DFT results

We ran hybrid DFT (HSE06) on NaRa4Bi3O12 in Im-3m, cubic and found that its theoretical energy gap is 1.94 eV.